Rb2LiPbBr5 (Cmc21) by r2SCAN+rVV10 → hole effective mass along the b axis 0.91 mₑ, a-axis hole mass mh,a 2.0 mₑ, effective hole mass along the crystallographic c axis 3.4 mₑ
monoclinic C₁₃H₁₉NO₅ (P2₁, no. 4) by r2SCAN+rVV10 → hole effective mass along the b axis 3.8 mₑ
hexagonal GeO₉Rb₂Si₃ (P6₃/m, no. 176) by r²SCAN → basal-plane hole effective mass 3.9 mₑ, effective hole mass along the crystallographic c axis 1.9 mₑ
triclinic C₃₀H₂₈B₂N₂O₄ (P-1, no. 2) by r2SCAN+rVV10 → hole effective mass at 7° from [011] 4.5 mₑ, hole effective mass at 5° from [01−1] 17 mₑ
trigonal CsF₆GeTl (P312, no. 149) by r²SCAN → basal-plane hole effective mass 4.6 mₑ, effective hole mass along the crystallographic c axis 30 mₑ
Sr2YCo2GaO7 (Ima2) by r2SCAN+U → effective hole mass along the crystallographic c axis 0.73 mₑ, hole effective mass along the b axis 1.3 mₑ
trigonal BaO₆PoTe (P312, no. 149) by r²SCAN → basal-plane hole effective mass 3.8 mₑ, effective hole mass along the crystallographic c axis 10 mₑ
triclinic C₁₈H₁₇N₃ (P-1, no. 2) by r2SCAN+rVV10 → hole effective mass at 20° from [01−1] 1.9 mₑ, hole effective mass at 19° from [011] 6.8 mₑ
monoclinic Br₂NpS₂ (C2/m, no. 12) by r2SCAN+rVV10 → effective hole mass along the crystallographic c axis 4.8 mₑ, hole effective mass along the b axis 14 mₑ, hole effective mass along a* 41 mₑ
triclinic B₈Br₆P₄ (P-1, no. 2) by r2SCAN+rVV10 → hole effective mass at 19° from [011] 0.58 mₑ, hole effective mass at 19° from [101] 1.7 mₑ, m*h (∥ [11−1]) 4.2 mₑ
tetragonal LaZnBiO (lanthanum zinc bismuth oxide) (P4/nmm, no. 129) by r²SCAN → basal-plane hole effective mass 0.21 mₑ, effective hole mass along the crystallographic c axis 1.6 mₑ
2H-strontium nickelate by r2SCAN+U → basal-plane hole effective mass 1.7 mₑ, effective hole mass along the crystallographic c axis 2.8 mₑ